Simulation summary

## amorphous SiO2 surface bearing 4.1 OH groups per nm², trimethylgallium adsorbed, A = 1.45 nm² per cell
transition-state theory on rev-vdW-DF2//r2SCAN+rVV10 results
remark: not checked against measurements; one patch of a glass that a learned potential made; the slab has a lower form
log10(k_des/s⁻¹) for molecular desorption at 150 °C: 12.5

## H-terminated Si(100)-(2×1), one H per surface dimer atom, dimethylbis(methylcyclopentadienyl)hafnium adsorbed, A = 1.18 nm² per cell
transition-state theory on rev-vdW-DF2//r2SCAN+rVV10 results
remark: not checked against measurements; crowded by its periodic images
log10(k_des/s⁻¹) for molecular desorption at 150 °C: 12.0

## bare Ru(0001) surface, tetrakis(dimethylamido)hafnium adsorbed on a full inhibitor layer of diethyl sulfide (bound by Et2S → C2H5S* + C2H5*; 2.5 per nm²), A = 1.57 nm² per cell
transition-state theory on rev-vdW-DF2//r2SCAN+rVV10 results
remark: not checked against measurements; with estimated vibrations
log10(k_des/s⁻¹) for molecular desorption at 150 °C: 11.6

## amorphous Si3N4 film surface with NH2 and NH site densities of 4.3 and 4.3 nm⁻², respectively, H2O adsorbed on a full inhibitor layer of pivalic acid (bound by tBuCOOH + NH2* → C5H9O2* + NH3; 3.4 per nm²), A = 1.16 nm² per cell
transition-state theory on ωB97M-V//r2SCAN+rVV10 results
remark: r2SCAN+rVV10 missed its lab check on layers' densities and losses; one patch of a glass that a learned potential made; the slab has a lower form
log10(k_des/s⁻¹) for molecular desorption at 150 °C: 12.5

## amorphous Ta2O5 with 4.7 OH per nm², tricarbonyl(trimethylenemethane)ruthenium adsorbed on a full inhibitor layer of bis(dimethylamino)dimethylsilane (bound by SiMe2(NMe2)2 + H* → SiC4H12N* + C2H7N; 3.1 per nm²), less one molecule per cell,, 1.27 nm² cell
transition-state theory on optB88-vdW//r2SCAN+rVV10 results
remark: not checked against measurements; one patch of a glass that a learned potential made; the slab has a lower form; with estimated vibrations
log10(k_des/s⁻¹) for molecular desorption at 150 °C: 10.6
log10(k_des/s⁻¹) for molecular desorption at 250 °C: 11.9
log10(k_des/s⁻¹) for molecular desorption at 350 °C: 12.8

## amorphous Al2O3 surface bearing 7.2 OH groups per nm², MoO2Cl2 adsorbed on a full inhibitor layer of butylphosphonic acid (bound by BuPO3H2 + OH* → PC4H10O3* + H2O; 5.4 per nm²), A = 1.11 nm² per cell
transition-state theory on optB88-vdW//r2SCAN+rVV10 results
remark: not checked against measurements; one patch of a glass that a learned potential made; the reference layer relaxed to a lower form; the slab has a lower form; with estimated vibrations
log10(k_des/s⁻¹) for molecular desorption at 250 °C: 12.4

## F-terminated TiN(111) (a full F monolayer on the sites of the next N layer), butanethiol adsorbed, A = 0.93 nm² per cell
transition-state theory on optB88-vdW//r2SCAN+rVV10 results
remark: not checked against measurements
log10(k_des/s⁻¹) for molecular desorption at 150 °C: 11.3
log10(k_des/s⁻¹) for molecular desorption at 250 °C: 12.3
log10(k_des/s⁻¹) for molecular desorption at 350 °C: 13.0

## bare W(110) surface, HfCl4 adsorbed on a full inhibitor layer of butyltrihydroxysilane (bound by Si(nBu)(OH)3 → SiC4H11O3* + ½ H2; 5.4 per nm²), less one molecule per cell,, A = 1.48 nm² per cell
transition-state theory on optB88-vdW//r2SCAN+rVV10 results
remark: not checked against measurements; the reference layer relaxed to a lower form; with estimated vibrations
log10(k_des/s⁻¹) for molecular desorption at 150 °C: 11.4
log10(k_des/s⁻¹) for molecular desorption at 250 °C: 12.4
log10(k_des/s⁻¹) for molecular desorption at 350 °C: 13.0

## bare Mo(110) surface, MoO2Cl2 adsorbed on a full inhibitor layer of 3-hexyne (bound by hexyne → C6H9* + ½ H2; 3.3 per nm²), A = 1.54 nm² per cell
transition-state theory on rev-vdW-DF2//r2SCAN+rVV10 results
remark: not checked against measurements; the adsorbed precursor is ionized, so this holds only at about one per cell; with estimated vibrations
log10(k_des/s⁻¹) for molecular desorption at 250 °C: 12.4

## amorphous HfO2 surface bearing 6.7 OH groups per nm², HfCl4 adsorbed on a full inhibitor layer of CF3COOH (bound by CF3COOH + OH* → C2O2F3* + H2O; 4.2 per nm²), less one molecule per cell,, A = 1.19 nm² per cell
transition-state theory on rev-vdW-DF2//r2SCAN+rVV10 results
remark: not checked against measurements; one patch of a glass that a learned potential made; with estimated vibrations
log10(k_des/s⁻¹) for molecular desorption at 150 °C: 12.1

## hydroxylated ZrO2(-111) in the monoclinic phase, with 4.5 bridging OH/nm², H2 adsorbed on a full inhibitor layer of aniline (bound by aniline + OH* → C6H6N* + H2O; 2.3 per nm²), A = 1.33 nm² per cell
transition-state theory on ωB97M-V//r2SCAN+rVV10 results
remark: r2SCAN+rVV10 missed its lab check on layers' densities and losses
log10(k_des/s⁻¹) for molecular desorption at 150 °C: 12.9
log10(k_des/s⁻¹) for molecular desorption at 250 °C: 12.9
log10(k_des/s⁻¹) for molecular desorption at 350 °C: 12.9
log10(k_des/s⁻¹) for molecular desorption at 450 °C: 12.9

## bare C54-phase TiSi2(001), tricarbonyl(trimethylenemethane)ruthenium adsorbed on a full inhibitor layer of butylphosphonic acid (bound by BuPO3H2 → PC4H10O3* + H*; 3.8 per nm²), less one molecule per cell,, A = 1.57 nm² per cell
transition-state theory on rev-vdW-DF2//r2SCAN+rVV10 results
remark: not checked against measurements; the slab has a lower form; with estimated vibrations
log10(k_des/s⁻¹) for molecular desorption at 150 °C: 12.4

## bare Cu(111), tetrakis(tert-butoxo)hafnium adsorbed on a full inhibitor layer of butylphosphonic acid (bound by BuPO3H2 → PC4H10O3* + ½ H2; 5.4 per nm²), less one molecule per cell,, 1.48 nm² cell
transition-state theory on optB88-vdW//r2SCAN+rVV10 results
remark: not checked against measurements; the reference layer relaxed to a lower form; with estimated vibrations
log10(k_des/s⁻¹) for molecular desorption at 150 °C: 8.9
log10(k_des/s⁻¹) for molecular desorption at 250 °C: 11.2
log10(k_des/s⁻¹) for molecular desorption at 350 °C: 12.7